According to r2SCAN+rVV10, Ag(111) on LiYF4(112) (scheelite structure) has a spacing of 2.43 Å.
At the r2SCAN+rVV10 level, a film of Bi(0001) on rock salt-structured TaN(110) shows a spacing of 2.59 Å.
At the r2SCAN+rVV10 level, a film of Pt₃Sn(111) on Nb₂O₅(110) shows a spacing of 2.17 Å.
At the r2SCAN+rVV10 level, a film of Fe(110) on ReO₃(110) shows a spacing of 1.14 Å.